Ag4CuAuN2Te8 (P-4, no. 81) by r²SCAN (remark: doubtful: the cell and its end members may not have kept one structure) → mixing energy relative to Ag2CuNTe4 and Ag2AuNTe4 in the P-421m structure 0.221 meV/atom